Calculated properties

1. Mg4RhZn3 (P4/mmm): r2SCAN meta-GGA absorption of a small sphere in water (400 to 700 nm) 13 μm²/μm³, absorption of a small sphere in water (700 to 1350 nm) 2.3 μm²/μm³